Calculated properties

At the DFT-r2SCAN level, LuSiO in R-3m shows a hole mass (harmonic mean over directions) of 0.614 m_e and a median energy of the optical transitions of 4.178 eV.